Q: What does HSE06 give for an In dangling bond (backed by two As and two O) with added H near the interface of Al2O3 on In-terminated InAs(001) (d = 1.0 Å into InAs, measured from interface 1 (Al2O3 on the upper, cation-terminated (001) face of InAs)) (remark: one site in one model; a lower structure may be missing; not checked against measurements)?
A: The H trapping energy relative to the H interstitial 7.0 Å into InAs (positive = bound), EF = EC of InAs is -0.91 eV.